Computed values

r2SCAN meta-GGA gives orthorhombic Pd4LaAs2 (Cmmm) a 450 nm reflectance of 47 %, a 550 nm reflectance of 46 %, a 633 nm reflectance of 50 % and a 650 nm reflectance of 50 %.
r2SCAN meta-GGA predicts that Ba2Zn2SnSi (P-6m2) has a 450 nm reflectance of 36 %, a 550 nm reflectance of 37 %, a 633 nm reflectance of 44 % and a 650 nm reflectance of 46 %.
r2SCAN meta-GGA gives monoclinic Ga3Rh7 (C2/m) a 450 nm reflectance of 64 %, a 550 nm reflectance of 65 %, a 633 nm reflectance of 65 % and a 650 nm reflectance of 65 %.
r2SCAN meta-GGA predicts that YGa6 (P4/nbm) has a 450 nm reflectance of 66 %, a 550 nm reflectance of 63 %, a 633 nm reflectance of 66 % and a 650 nm reflectance of 66 %.
r2SCAN meta-GGA predicts that monoclinic Zr6As2N (C2/m) has a 450 nm reflectance of 51 %, a 550 nm reflectance of 52 %, a 633 nm reflectance of 53 % and a 650 nm reflectance of 53 %.
r2SCAN meta-GGA predicts that Pt3Zn (C2/m) has a 450 nm reflectance of 59 %, a 550 nm reflectance of 63 %, a 633 nm reflectance of 67 % and a 650 nm reflectance of 67 %.
r2SCAN meta-GGA gives tetragonal Ga2Pt9Zr (P4/mmm) a 450 nm reflectance of 65 %, a 550 nm reflectance of 60 %, a 633 nm reflectance of 56 % and a 650 nm reflectance of 57 %.
r2SCAN meta-GGA predicts that monoclinic Nb2ZrCa3N6 (C2/m) has a 450 nm reflectance of 31 %, a 550 nm reflectance of 24 %, a 633 nm reflectance of 15 % and a 650 nm reflectance of 13 %.
r2SCAN meta-GGA predicts that orthorhombic Pb4Pt2BaNa (Amm2) has a 450 nm reflectance of 48 %, a 550 nm reflectance of 50 %, a 633 nm reflectance of 48 % and a 650 nm reflectance of 47 %.
r2SCAN meta-GGA predicts that rhombohedral Ta4C2N (R-3m) has a 450 nm reflectance of 50 %, a 550 nm reflectance of 54 %, a 633 nm reflectance of 52 % and a 650 nm reflectance of 52 %.
r2SCAN meta-GGA predicts that Nb3TeS (P21/m) has a 450 nm reflectance of 52 %, a 550 nm reflectance of 50 %, a 633 nm reflectance of 50 % and a 650 nm reflectance of 50 %.
r2SCAN+rVV10 gives monoclinic RhSrSb (P21/c) a 450 nm reflectance of 41 %, a 550 nm reflectance of 46 %, a 633 nm reflectance of 49 % and a 650 nm reflectance of 49 %.
r2SCAN meta-GGA gives tetragonal AlCuCaGe2 (I-4m2) a 450 nm reflectance of 53 %, a 550 nm reflectance of 49 %, a 633 nm reflectance of 47 % and a 650 nm reflectance of 47 %.
r2SCAN meta-GGA gives tetragonal Pt4Sr2As3 (I-4m2) a 450 nm reflectance of 40 %, a 550 nm reflectance of 42 %, a 633 nm reflectance of 49 % and a 650 nm reflectance of 49 %.
r2SCAN meta-GGA gives tetragonal Ga2Cu2Zr (I4/mmm) a 450 nm reflectance of 39 %, a 550 nm reflectance of 48 %, a 633 nm reflectance of 50 % and a 650 nm reflectance of 50 %.
r2SCAN meta-GGA gives tetragonal RhNi2Mo (I-4m2) a 450 nm reflectance of 73 %, a 550 nm reflectance of 65 %, a 633 nm reflectance of 63 % and a 650 nm reflectance of 63 %.